Within HSE06, a native oxygen interstitial adjacent to tantalum substituting for hafnium (O(i)–Ta(Hf)) in ZrHfO4 (No. 7) (alloy with ordered site occupancies, energetically preferred defect structure taken separately for each charge) (remark: not checked against measurements) is found to have a defect relaxation volume in charge state +1 at EF = E_VBM of 3.0 Å³, a relaxation volume of the defect with charge +1, electron chemical potential at the CBM of 4.7 Å³, a change in formation energy per unit tensile biaxial strain in the (001) plane for charge state +1 with the Fermi level at the valence band maximum of 30 meV/% and a strain derivative of the defect formation energy under uniaxial tension along [100], charge state +1, Fermi level at the VBM of -30 meV/%.
Within LDA on r²SCAN+rVV10 geometries, a slab model of the orthorhombic Pbcn ZrO2 (110) surface (free-standing, 4 cation layers) (indexed in a 5.0 × 5.6 × 5.2 Å basis, double-sided H2O adsorption, 3 per side per 39 Å² cell) (remark: the same calculation in r2SCAN+rVV10 missed its lab check; the Pbcn crystal isn't quite a minimum; the bare film is only metastable; it may have no barrier to the lower form; only metastable) is found to have a [E(slab + n H2O) − E(bare slab) − n E(H2O)]/n of -1.710 eV.
Within HSE06 ΔSCF, a Si atom (bonded to 3 O at 1.62 to 1.69 Å and 1 Si at 2.38 Å; 1.3 Å from the defect's centre; 1.1 Å into the amorphous SiO2 from the SiO2/HfO2 interface nearest the channel's upper face) at an O vacancy (charge 0; 2.1 Å into the amorphous SiO2 from the SiO2/HfO2 interface nearest the channel's upper face) in a stack of HfO2/SiO2 bilayer on (001) silicon (remark: atoms' shifts narrowly missed their lab check; one small model of the interface; the frozen core made Si's shifts 12% too large in test molecules) is found to have a XPS binding-energy shift of Si 2p from the same atom's defect-free value of -0.67 eV.
Within r²SCAN+rVV10, a wurtzite-type Ga0.67Sc0.33N(0001) capacitor with N-terminated VN(111) electrodes at zero bias (rock-salt VN strained to fit a film 8 cation layers thick, ordered alloy with the less common cation in zigzag chains, sharp interfaces, single domain, polarized away from the interface in question) (remark: not checked against measurements; an electrode reconstructed) is found to have a N–N contact density across the film/electrode interface of 3.5 per nm², a min. N–N contact length, film to electrode of 1.42 Å, a mean contact length d_mean between the film's nitrogen and the electrode's nitrogen of 1.42 Å, a number of contacts from film N to electrode V, normalized by interface area of 3.5 per nm², a shortest N(film)–V(electrode) distance of 1.79 Å and an average N(film)–V(electrode) contact distance of 1.79 Å.
Within RPBE//rev-vdW-DF2, the splitting of surface-bound SiH3N(CH3)2 into adsorbed SiH2N(CH3)2 and one hydrogen adatom on the silicon-terminated (10-12) face of NbSi2 precovered with 5.2 iodine atoms per square nanometer (slab cell with a surface area of 1.53 nm²) (remark: an adsorbed state may be short-lived; the surface itself rearranges; the layer rearranges into a higher form than its reference, and a lower one may exist; no saddle, as the path falls straight to the products; the reactant is unbound in this method, so this means little; the top lies below the separated reactants or products) is found to have a barrier along the proposed path, relative to the adsorbed reactant of -0.41 eV.
Within HSE06 ΔSCF on r²SCAN+rVV10 geometries, a C atom (in C2H3O2; bonded to 3 H and C) of reacted acetic acid (split into C2H3O2 (on Al) and H (on O)) on AlN(0001) with 75% OH and 25% H2O on the top-layer Al sites (coverage = 1.00/nm2) (remark: its lab check passed, but had no case like this; the slab has an unscreened polarization field; the surface is metastable, as it has a lower form; the slab's own field lowers the top's lines by roughly 0.55 eV against the substrate's; other products may be lower) is found to have a C 1s core ionization energy (relative to the vacuum level of the surface with no adsorbate, calibrated using one experimental peak) of 290.12 eV.
Within r2SCAN, polar orthorhombic (Pca21) Hf0.5Zr0.5O2 with Sr on 3.12% of the cation sites and compensating vacancies on 1.56% of the O sites (epitaxially strained to the (001) plane of the polar phase at +2% biaxial strain, in its own lowest-energy orientation, single Zr16Hf15SrO63 SQS) (remark: not checked against measurements) is found to have a ΔE vs. polar Pca21 film of -15.0 meV per formula unit.
The band of the bend of AsH bonded to three Ga (12 modes per cell) on GaAs(110) surface with each top-layer Ga capped by one OH and each top-layer As by one H (1.4 nm² per periodic cell) was studied in rev-vdW-DF2 (remark: not checked against measurements), where its absolute IR intensity A per cell (E-field perpendicular to the surface) equals 1.8 km/mol.
RuH2(PF3)4(a) → RuH2(PF3)3(a) + PF3(a) on the (110) face of CsCl-prototype RuSi terminated by both Ru and Si was studied in harmonic transition-state theory on rev-vdW-DF2 (remark: this method missed its lab check on barriers), where its log10 of the reactive sticking coefficient at 300 °C equals -0.2.
calcium and silicon co-doped Al0.67Sc0.33N, rocksalt phase, at 2.08% and 2.08% of the cation sites, respectively (fully relaxed Al30Sc16SiCaN48 supercell, one special quasi-random structure) was studied in LDA (remark: not checked against measurements), where its unit-cell dimension a equals 4.190 Å.
the bimolecular gas-phase exchange HfH2I2 + BH3 → HfH3I + BH2I was studied in PBE0-D3(BJ)//ωB97X-D3(BJ) (remark: not checked against measurements), where its H(products) − H(reactants) at 298 K equals 125.4 kJ mol⁻¹.
A C atom (bonded to 3 H and C) of intact adsorbed EtSH on amorphous HfO2 with 6.7 F per nm² (coverage 0.84 per nm²) was studied in HSE06 ΔSCF on r²SCAN+rVV10 geometries (remark: not checked against measurements; one small patch, and a learned potential made the glass; the surface is metastable, as it has a lower form), where its ΔEB(C 1s) relative to C bonded to 3 H and C in C2H5SH(g) equals -0.27 eV.
the breaking of the Ti-O bond by HCl(aq) in titanium silicate modeled as the cluster Ti(OSiH3)2(OH)-OSiH3 (pathway with the new ligand coordinating to the metal first, 3 additional explicit waters, preformed etchant complex at 1 mol/L) was studied in ωB97M-V/C-PCM//B3LYP-D4 (remark: this method missed its lab check; includes the metal's uptake of water; the metal may hold too few waters; forms with a further bridge, which can be much lower, were left out), where its ΔGRC relative to isolated reactants (T = 25 °C) equals -29.7 kJ mol⁻¹, its activation free energy from the separated reactants to the first transition state (Ti–Cl bond formation) at 25 °C equals 18.9 kJ mol⁻¹, its intermediate free energy referenced to the free reactants (bond not yet broken, entering group other than water bonded to the metal, 25 °C) equals -1.4 kJ mol⁻¹, its free energy of the second transition state (Ti–O bond breaking) relative to the isolated reactants at 25 °C equals 28.2 kJ mol⁻¹ and its G_rel of the product complex (25 °C, reference: infinitely separated reactants) equals 0.3 kJ mol⁻¹.
The reaction Ga-O + NH3 → Ga-NH2 + H-O of one molecule with one Ga-O bond in InGaZnO4 with an amorphous structure (at the bond with the lowest TS energy found) was studied in rev-vdW-DF2 on r²SCAN+rVV10 geometries (remark: barely checked against measurements; a learned potential made the glass; probably about 0.2 eV too low, to judge by coupled cluster on molecules; the search is unsure in glasses with a metal; includes the molecule's move from another atom, where it may react more easily), where its activation energy relative to the molecule's lowest-energy state next to the bond equals 1.03 eV.
Within HSE06 on r²SCAN+rVV10 geometries, 2H-MoSe2 (space group P63/mmc) with Ti replacing 4.17% of the Mo atoms (6.7×10²⁰ cm⁻³) (layered crystal in bulk form, neutral dopant superlattice, r2SCAN+rVV10 cell parameters of the undoped host, SOC excluded) (remark: not checked against measurements; its carriers are neither clearly free nor bound) is found to have a calculated gap between occupied and unoccupied bands of the doped supercell at the sampled k-points of 0.169 eV.
Within r2SCAN, Mn on C's site in ZrC (Fm-3m) is found to have a partial charge on manganese from Bader analysis of -0.46 e, a magnetic moment on the Mn atom of 3.90 μB, a trace of the relaxation volume tensor of 13.5 Å³, a nearest Mn–Zr separation of 2.58 Å and a nearest Mn–C separation of 3.32 Å.
Within RPBE, diffusion of the interstitial F along the Σ11 (113)[1-10] symmetric tilt grain boundary in fluorite CoSi2 (remark: not checked against measurements; some host atoms leave their sites in the lowest form) is found to have a diffusion barrier along [33-2] of 2.90 eV.
H diffusing inward at the Al-terminated γ-TiAl(110) surface (indices of the four-atom cell, the most weakly bound atom of an adsorbed layer of 10.2 H atoms/nm² (7 per cell), with the others left on the surface, from its most stable site on the surface to that up to 2.15 Å deep, no tunneling) was studied in r²SCAN+rVV10 + harmonic transition-state theory on rescaled rev-vdW-DF2 geometries and vibrations (remark: not checked against measurements; the slab may have a lower magnetic state; rough, as the saddle is mainly a motion of other atoms), where its common logarithm of the first-order rate constant (s⁻¹) at 200 °C equals 1.7, its common logarithm of the first-order rate constant (s⁻¹) at 300 °C equals 3.6 and its common logarithm of the first-order rate constant (s⁻¹) at 400 °C equals 5.0.
Within r2SCAN, an O atom (neighbours Ga at 1.79 Å (which has 4 O), Zn at 1.92 Å (4 O), Zn at 1.97 Å (4 O); 2.52 Å from the defect) at an O vacancy holding one H (charge -1; as H on metal; the missing O was bonded to 2 Ga and 1 Zn; nearest metals Ga at 1.2 Å, Ga at 1.8 Å, Zn at 2.1 Å, Ga at 3.4 Å and Ga at 3.7 Å) in amorphous Ga-Zn oxide (Ga:Zn = 1:1) (remark: such values missed their lab check; a learned potential made the glass; metals trap two of the electrons; the sign means little, as η is near 1) is found to have a ¹⁷O quadrupolar coupling constant C_Q of -6.30 MHz and a ηQ of 0.95.
the protolytic elimination of HCl from GeCl(OCH3)3 + CH3OH to form Ge(OCH3)4 in the gas phase was studied in transition-state theory with Eckart tunneling on ωB97M-V//ωB97X-D3(BJ) (remark: this method missed its lab check on rates), where its high-pressure-limit log₁₀(reaction efficiency per collision) at 100 °C equals -12.9, its high-pressure-limit log₁₀(reaction efficiency per collision) at 200 °C equals -11.4, its high-pressure-limit log₁₀(reaction efficiency per collision) at 300 °C equals -10.4 and its high-pressure-limit log₁₀(reaction efficiency per collision) at 400 °C equals -9.6.
Within optB88-vdW on rev-vdW-DF2 geometries, an ordered monolayer of the carboxylic acid C7H6O2 (R-COOH → RCOO* + ½ H2, R = phenyl) on bare Au(111) (4.58 molecules per nm², 2 per cell) (remark: not checked against measurements; without the herringbone reconstruction) is found to have a reaction energy per molecule relative to the uncoated surface and gas-phase molecules (negative = favorable) of -0.31 eV.
The etch step (*Ge)(*GeH)Ge(OH)2 + H2O(g) + H2O(g) → (*Ge)Ge(OH)3 + *GeH2 + H2O(g) (H2O breaking the Ge-Ge chain bond, with a second H2O as the proton's relay; once the site has reacted with 1 H2O) on Ge(110):H (1 H per top Ge) (A_cell = 1.36 nm²) was studied in HSE06-D3(BJ)//r²SCAN+rVV10 (remark: its k-points omit Γ, so the gap may be too wide), where its calculated gap between the highest occupied and lowest unoccupied levels of the thin slab before reaction, including surface states equals 2.38 eV, its highest occupied level of the slab relative to the vacuum level before reaction equals -5.19 eV, its LUMO level of the slab before the etch step (E_vac = 0) equals -2.80 eV, its calculated thin-slab E_gap incl. surface states after reaction and desorption of any volatile product equals 1.94 eV, its E_HOMO of the reacted slab (E_vac = 0, any gas product removed) equals -5.21 eV and its slab LUMO energy vs. vacuum after reaction, with any gas-phase product removed equals -3.27 eV.
H_i defect in amorphous In-Mg oxide, cation ratio In:Mg = 5:1 (mean over samples, EF = E_CBM, vs. ½H2) was studied in r2SCAN (remark: a learned potential made the glass; not checked against measurements), where its E_f at the most stable site (q = +1) equals -1.50 eV and its formation energy E_f at the most favorable site for charge -1, with the -1 state restricted to the hydride equals 1.25 eV.
Within HSE06 (partly with r²SCAN force constants) + T-matrix and Boltzmann transport, iron substituting for gallium (FeGa) in α-Ga2O3 (q = +2, S = 3/2, without phonon–carrier scattering, orientational average) (remark: the same calculation in r2SCAN missed its lab check on dopants that give free carriers; the defect's scattering is probably a little low; leaves out scattering by the defect's spin or reorientation) is found to have a defect concentration for a 10% reduction in lattice thermal conductivity at room temperature of 1.1e+20 cm^-3.